Relaxed structures from a DFT study of P substituting for Co at the coincidence interface of Si-terminated CoSi2(111) with Ru(0001)

They can include metastable forms and reference structures, such as a clean host or a free molecule. Learned potentials proposed many of the starting structures, and made any amorphous part.

A slab (Co34PRu52Si70), relaxed in r2SCAN with the first 34 atoms held:
157
Lattice="9.3964 3.255 0 -7.5171 6.51 0 0 0 34.78" pbc="T T F"
Ru 3.912 2.855 12.574
Ru 2.38 4.944 12.574
Ru 4.955 5.226 12.574
Ru -1.651 2.217 12.725
Ru 1.214 2.445 12.683
Ru 6.659 3.095 12.683
Ru -4.788 6.826 12.725
Ru 0.772 7.237 12.725
Ru 3.374 7.486 12.683
Ru -3.25 4.467 12.837
Ru -0.377 4.727 12.837
Ru -2.039 7.086 12.837
Ru 9.387 3.257 13.3
Si -0.111 2.362 14.631
Si -5.432 5.419 14.631
Si -1.889 5.427 14.641
Si -0.124 8.499 14.631
Si 3.792 1.951 14.658
Si 1.656 5.5 14.658
Si 5.798 5.575 14.658
Co 3.749 4.342 14.96
Co 1.771 1.116 15.12
Co 7.531 4.242 15.12
Co 1.944 7.668 15.12
Co -3.706 4.341 15.526
Co -0.04 4.396 15.526
Co -1.921 7.544 15.526
Si 1.897 3.27 16.08
Si 5.603 3.274 16.08
Si 9.387 3.257 16.092
Si 3.747 6.482 16.08
Si -1.857 3.215 16.226
Si -3.821 6.505 16.226
Si 0.011 6.56 16.226
P 3.9 2.751 4.979
Ru 2.305 3.482 6.439
Ru 5.323 3.766 6.443
Ru 1.26 0.878 6.507
Ru -3.057 2.932 6.514
Ru -0.288 3.161 6.516
Ru 7.942 3.945 6.5
Ru -4.619 5.18 6.519
Ru -1.889 5.449 6.518
Ru 0.827 5.655 6.515
Ru 3.586 5.984 6.507
Ru -3.45 7.529 6.456
Ru -0.677 7.916 6.519
Ru 2.005 8.184 6.503
Ru -1.596 2.261 8.542
Ru 1.127 2.477 8.514
Ru 3.909 2.738 8.511
Ru 6.673 2.997 8.515
Ru 9.38 3.249 8.534
Ru 2.279 5.009 8.513
Ru 5.05 5.288 8.511
Ru -4.783 6.757 8.535
Ru 0.719 7.269 8.541
Ru 3.448 7.558 8.522
Ru -3.181 4.538 8.566
Ru -0.469 4.748 8.564
Ru -2.009 7.006 8.555
Ru 2.438 3.392 10.537
Ru 5.22 3.674 10.536
Ru -3.042 2.964 10.633
Ru 0.822 5.664 10.635
Ru 3.585 5.96 10.552
Ru -3.451 7.668 10.629
Ru 1.264 0.893 10.675
Ru -0.299 3.168 10.678
Ru 7.974 3.918 10.658
Ru -4.641 5.18 10.68
Ru -1.889 5.43 10.722
Ru -0.731 7.939 10.691
Ru 1.999 8.222 10.674
Si 3.752 4.34 17.513
Si 1.851 1.096 17.562
Si 7.512 4.316 17.562
Si 1.893 7.608 17.562
Si -3.763 4.336 17.753
Si -0.004 4.344 17.753
Si -1.889 7.596 17.753
Co 1.92 3.241 18.367
Co 5.618 3.302 18.368
Co 9.39 3.254 18.354
Co 3.718 6.474 18.368
Co -1.88 3.206 18.472
Co -3.808 6.529 18.472
Co 0.034 6.537 18.472
Si 0.032 2.153 19.177
Si 3.77 2.189 19.206
Si -5.674 5.398 19.178
Si -1.884 5.423 19.208
Si 1.885 5.396 19.206
Si 5.605 5.428 19.207
Si -0.012 8.718 19.178
Si 1.883 3.249 20.706
Si 5.635 3.257 20.706
Si 3.753 6.501 20.706
Si 1.878 9.76 20.685
Si -1.88 3.249 20.759
Si -3.762 6.506 20.758
Si 0 6.508 20.759
Co 0.008 2.156 21.471
Co 3.758 2.17 21.501
Co -5.651 5.415 21.471
Co -1.881 5.42 21.494
Co 1.881 5.416 21.501
Co 5.632 5.418 21.502
Co 0 8.687 21.472
Si -3.768 4.334 22.248
Si 0.001 4.327 22.247
Si -1.878 7.595 22.249
Si 1.879 1.074 22.253
Si 3.757 4.334 22.25
Si 7.518 4.337 22.254
Si 1.874 7.589 22.254
Si 0.013 2.165 23.766
Si 3.749 2.152 23.803
Si -5.638 5.405 23.767
Si -1.878 5.417 23.79
Si 1.878 5.429 23.804
Si 5.652 5.41 23.805
Si -0.008 8.679 23.766
Co -3.763 4.333 24.549
Co 0.001 4.323 24.549
Co 3.76 4.33 24.546
Co 1.866 1.052 24.567
Co 7.548 4.328 24.57
Co -1.871 7.589 24.55
Co 1.868 7.608 24.568
Si 1.89 3.24 25.318
Si -1.886 3.254 25.326
Si 5.639 3.254 25.319
Si -3.744 6.501 25.325
Si -0.002 6.487 25.326
Si 3.753 6.492 25.319
Si 1.883 9.753 25.332
Si -3.746 4.321 26.841
Si 0.004 4.34 26.841
Si 3.762 4.327 26.849
Si -1.888 7.578 26.841
Si 1.851 1.037 26.851
Si 7.566 4.323 26.852
Si 1.865 7.632 26.855
Co -1.879 3.215 27.62
Co 1.899 3.176 27.61
Co 5.692 3.29 27.612
Co -3.781 6.515 27.619
Co 0.029 6.509 27.62
Co 3.696 6.515 27.61
Si 3.833 2.188 28.249
Si 1.872 5.337 28.247
Si 5.58 5.461 28.25
Si 0.006 2.283 28.271
Si -5.531 5.347 28.268
Si -1.878 5.414 28.26
Si -0.107 8.606 28.273
